Simulation summary

r2SCAN+rVV10 predicts that an interstitial Ru atom in 2H-MoTe₂ [P6₃/mmc, #194] has a Bader charge of the Ru atom (defect charge +1) of -0.21 e, a Bader charge of the Ru atom (defect charge -1) of -0.22 e and a Bader charge of the Ru atom (defect charge -2) of -0.23 e.

DFT (r2SCAN) gives an interstitial Ru atom in cubic Sc₂O₃ (remark: this charge state isn't settled) a Bader charge of the Ru atom (defect charge +5) of 1.94 e.